Crystal; Case; Theory; Remark; Result
silicon (Si); divacancy (VSi–VSi), net spin 0 μB at charge 0 and 1 μB at charge -1; r2SCAN meta-GGA; "may be a broken-symmetry spin state; the spin is unsure"; "ΔQ (0/-1) 3.05 amu^½ Å; largest shift in atomic position between the relaxed 0 and -1 charge states 0.21 angstrom"
dissociation of adsorbed TiHI₃ into TiI₃* and H* on Al-terminated Al₃Ti(110); -; optB88-vdW//rev-vdW-DF2; "the same calculation in rev-vdW-DF2 missed its lab check; the saddle has no imaginary mode on a rigid slab"; forward barrier Ea,fwd, referenced to the adsorbed reactant 0.65 eV
interstitial H at the asymmetric 70° grain boundary (10 -6 -4 1)/(8 -6 -2 -9) in hcp Ru; site ranked 3 of 112 from the most stable by a learned potential, 0.99 solute atoms per nm²; RPBE; not checked against measurements; segregation energy E_seg, referenced to the lowest-energy site in bulk Ru (negative means segregation is favorable) -0.33 eV
amorphous TiO₂ surface bearing 4.1 OH groups per nm²; "TiCl4 adsorbed on a full inhibitor layer of aniline (bound by aniline + OH* → C6H6N* + H2O; 2.7 per nm²), 1.46 nm² cell"; HSE06-D3(BJ)//r²SCAN+rVV10; "not checked against measurements; one patch of a glass that a learned potential made"; molecular adsorption energy (negative if bound) -2.25 eV
amorphous InGaO_x (In/Ga = 1/5); "O atom (bonded to 1 In and 2 Ga; 2.89 Å from the defect) at an O vacancy (charge +2; the missing O was bonded to 4 Ga; nearest metals Ga at 2.2 Å, Ga at 2.2 Å, Ga at 2.5 Å, Ga at 2.7 Å and Ga at 3.5 Å)"; LAK on r²SCAN geometries; "such values missed their lab check; a learned potential made the glass"; NQCC C_Q for ¹⁷O 5.37 MHz
amorphous Ga-Zn oxide (Ga:Zn = 1:5); "Zn atom (neighbours O at 1.95, 2.00 and 2.03 Å; nearest metal Zn at 2.76 Å; 1.91 Å from the defect) with the most spin in its sphere at an O vacancy (charge +1; the missing O was bonded to 4 Zn; nearest metals Zn at 1.8 Å, Zn at 1.9 Å, Zn at 2.4 Å, Zn at 3.0 Å and Zn at 3.1 Å)"; LAK on r²SCAN geometries; "not checked against measurements; a learned potential made the glass; the isotropic part lacks core polarization; this form is never the stable one in HSE06"; "A_iso(⁶⁷Zn) 318 MHz; principal ⁶⁷Zn hyperfine coupling constant of smallest magnitude 306 MHz; zinc-67 principal hyperfine parameter A of intermediate magnitude 307 MHz; largest-magnitude principal value of the ⁶⁷Zn hyperfine tensor 340 MHz"
Cl-terminated Ge(001)-(2×1) except at the reaction site; reaction H* + H* → H2(g) (recombinative desorption) at the two atoms of one dimer (Ge-H and Sn-H), 2.56 nm² cell; transition-state theory on RPBE//r²SCAN+rVV10; "r2SCAN+rVV10 missed its lab check on barriers; the surface rearranged as it relaxed"; "log₁₀ of the first-order rate constant for barrier crossing at 300 °C, in s⁻¹ 1.1; log₁₀ of the first-order rate constant for barrier crossing at 400 °C, in s⁻¹ 3.0; log₁₀ of the first-order rate constant for barrier crossing at 500 °C, in s⁻¹ 4.4"
Cu2O(100) with 5.6 bridging OH per nm² (a model of copper's native oxide), carrying the product of O-H* + RuO4 → O-RuO3(OH)*; reaction RuO3(OH)* + H2 → RuHO3* + H2O, 1.43 nm² cell, gas at 10 Pa; transition-state theory on rev-vdW-DF2//r²SCAN+rVV10; "not checked against measurements; a higher saddle may lie on the way; a lower path may exist; a spin crossing wasn't calculated; its electronic state is in doubt; the precursor's own reaction is doubtful; with estimated vibrations"; "log10 of the net rate per site in s⁻¹ at 150 °C, for this reaction in the absence of competing ones -11.9; log10 of the net rate per site in s⁻¹ at 250 °C, for this reaction in the absence of competing ones -9.1; log10 of the net rate per site in s⁻¹ at 350 °C, for this reaction in the absence of competing ones -7.2; log10 of the net rate per site in s⁻¹ at 450 °C, for this reaction in the absence of competing ones -5.8"
reaction cyclo[CH(SiCl)CHCHCHCH]* → (Cp)* + SiCl* on Si-terminated ZrSi2(021) (axes c < a < b); -; rev-vdW-DF2; this method missed its lab check; forward barrier Ea,fwd, referenced to the adsorbed reactant 0.28 eV
NH₃(ads) → NH₂(ads) + H(ads) on Rh(111) at a N precoverage of 6.0 nm⁻²; 1.01 nm² cell; optB88-vdW//rev-vdW-DF2; "the same calculation in rev-vdW-DF2 missed its lab check on clean surfaces' barriers; the layer has a lower arrangement that the search missed"; "forward barrier Ea,fwd, referenced to the adsorbed reactant 1.86 eV; energy of the activated complex relative to the reactant in the gas phase 0.47 eV; coverage-induced shift of the transition-state energy from its clean-surface value, both relative to the gas phase 0.17 eV"
gas-phase reaction SnCl2(NHMe2) → SnCl2 + HNMe2; -; ωB97M(2)//PBE0-D3(BJ); not checked against measurements; enthalpy of bond dissociation at 298 K 114.5 kJ/mol
am-InGaZnO₄; Zn atom (bonded to 4 O at 1.89 to 2.12 Å), defect-free, quenched sample 4; r²SCAN with semicore states; "such values missed their lab check; a learned potential made the glass"; C_Q (e²qQ/h) of ⁶⁷Zn -31.6 MHz